Calculated properties

According to r²SCAN+rVV10, vacancy-compensated Lu-doped HfO2 (monoclinic, P21/c) with 6.25% Lu on cation sites and 1.56% vacancies on O sites (coherent with the (001) plane of the polar phase at +2% biaxial strain, in its own most stable orientation, one SQS supercell (Hf30Lu2O63)) has a mean Bader charge of Lu of 2.20 e, a mean Bader charge of Hf of 2.72 e and a mean Bader charge of O of -1.36 e.